First-principles data

Q: What does HSE06 give for Ir on Al's site in ScAl7N8 (Cm) (an ordered alloy, on the 2a site with 4 N neighbours at a mean 1.91 Å)?
A: The shortest Ir–N bond length, q = -4 is 2.15 Å and the Ir displacement from the ideal lattice site, charge state -4 is 0.68 Å.

Q: What does r2SCAN give for Ir_Ta in orthorhombic tritantalum pentanitride (on the 8f site with 6 N neighbours at a mean 2.09 Å) (remark: this charge state isn't settled)?
A: The shortest Ir–N bond length, q = +1 is 1.80 Å and the Ir displacement from the ideal lattice site, charge state +1 is 0.10 Å.